Calculated properties

Formula	Symmetry	System	Functional	Remark	Result
COTi2	I4_1/amd	(1 0 1)-oriented surface	r2SCAN meta-GGA	-	surface energy 1.82 J m-2
Bi5La2Sn3	Cmmm	-	r2SCAN meta-GGA	-	calculated band gap E_g 0.00 eV
HfTi2AlN	Cmcm	-	r2SCAN meta-GGA	-	density 7.10 g/cc; energy relative to the most stable decomposition products -1 meV/atom; cohesion energy 5.90 eV per atom; DOS at the Fermi level 0.45 per eV per atom
Nb3S6Sc	P6_322	(0001)-oriented surface	r2SCAN meta-GGA	may be polar	surface energy 1.38 J m-2